Simulation summary

Crystal; Functional; Band gap of the r2SCAN run from which G0W0 starts [eV]
chalcopyrite-type BeSiP₂; derived from DFT (r2SCAN); 1.46